Computed values

Formula; Symmetry; System; Functional; Average distance between the defect B atom and 3 neighboring C atoms [Å]
C; Fd-3m; B on C's site next to Mg on C's site, charge 0, Cs but nearly C3v symmetry; RPBE at r2SCAN's lattice; 1.518